isotropic Eliashberg theory in PBEsol predicts that PdGaSi in F-43m, no. 216 has a superconducting temperature by isotropic Eliashberg theory of 2.4 K.
isotropic Eliashberg theory in r2SCAN gives DyAu2Al2 in P4/nmm, no. 129 a superconducting temperature by isotropic Eliashberg theory of 0.5 K.
isotropic Eliashberg theory in PBEsol gives MnP-type tungsten phosphide in Pnma, no. 62 a superconducting temperature by isotropic Eliashberg theory of 0.7 K. When it is measured, the superconducting temperature is 1.01 K (B31).
isotropic Eliashberg theory in PBEsol gives La3Si4 in Immm, no. 71 a superconducting temperature by isotropic Eliashberg theory of 3.3 K.
isotropic Eliashberg theory in PBEsol predicts that Os2Pd2Be3 in I4/mmm, no. 139 has a superconducting temperature by isotropic Eliashberg theory of 0.0 K.
isotropic Eliashberg theory in PBEsol predicts that RaSr in Pm-3m, no. 221 has a superconducting temperature by isotropic Eliashberg theory of 0.0 K.
isotropic Eliashberg theory in r2SCAN predicts that Th2ReTc2Al in Cmcm, no. 63 has a superconducting temperature by isotropic Eliashberg theory of 4.1 K.
isotropic Eliashberg theory in PBEsol predicts that ThAu2Al2 in P4/nmm, no. 129 has a superconducting temperature by isotropic Eliashberg theory of 0.0 K.
isotropic Eliashberg theory in PBEsol gives ThPt2Be2 in I4/mmm, no. 139 a superconducting temperature by isotropic Eliashberg theory of 0.4 K.
isotropic Eliashberg theory in PBEsol gives RbK7ZnSn in P3m1, no. 156 a superconducting temperature by isotropic Eliashberg theory of 0.0 K.
isotropic Eliashberg theory in PBEsol predicts that ordered Mg0.5Zn0.5Ag in Fm-3m, no. 225 has a superconducting temperature by isotropic Eliashberg theory of 0.0 K.
isotropic Eliashberg theory in r2SCAN predicts that YAlGe in P63/mmc has a superconducting temperature by isotropic Eliashberg theory of 0.0 K.
isotropic Eliashberg theory in PBEsol gives BaIrSb in P2_13, no. 198 a superconducting temperature by isotropic Eliashberg theory of 0.0 K.
isotropic Eliashberg theory in PBEsol gives Ta2NbGaB4 in P3m1, no. 156 a superconducting temperature by isotropic Eliashberg theory of 0.4 K.
isotropic Eliashberg theory in PBEsol gives ScAlB4 in P6/mmm a superconducting temperature by isotropic Eliashberg theory of 0.0 K.
isotropic Eliashberg theory in PBEsol gives LuAu4 in I4/m, no. 87 a superconducting temperature by isotropic Eliashberg theory of 0.0 K.